Calculated properties

Crystal	Symmetry	System	Functional	Remark	Result
InAl₄N₄Sb	I4̄, tetragonal	-	r2SCAN	-	m_e* 0.21 m_0
Ti₂HgBr₄	C2/m, monoclinic	-	PBEsol	-	θ_D from elastic constants 147.8 K
ordered Mg₀.₅Cd₀.₅Se₀.₅Te₀.₅	I2₁2₁2₁, orthorhombic	Al_Mg, dopant: Al, 25%	HSE06	-	theoretical largest spacing between adjacent energy levels near the Fermi level 1.374 eV; theoretical HOMO-LUMO gap 0.000 eV
V5Pd	C2/m	-	SevenNet-l3i5 (machine-learned potential)	-	bulk modulus B 162 GPa
HfAgZn14	Amm2	neutral Zn vacancy (next to 14 Zn), 32-atom cell	r2SCAN+SOC	-	electronic DOS in a window of about ±0.4 eV centered on the Fermi energy 0.283 states/eV per atom
K₃AlO₃	C2/m, monoclinic	Cd_Al, 1/4 substitution	DD-r2SCANH	-	theoretical HOMO-LUMO gap 4.032 eV; total magnetization of the cell 1 Bohr magnetons; largest atomic spin magnetic moment 0.529 Bohr magnetons
NbCuIn₂	P4/mmm, tetragonal	In_Nb⁰, 32-atom supercell	r2SCAN	-	mean radial displacement of the defect's first coordination shell (positive outward) 0.048 Å; maximum atomic displacement in the host lattice 0.070 Å
Ba2LaRuO6	P-1	Cl substituting for O (site 1 of 3), 1 in 24	HISS	not the ground state	theoretical HOMO-LUMO gap 0.932 eV; total magnetization of the cell 11 Bohr magnetons; largest atomic spin magnetic moment 1.998 Bohr magnetons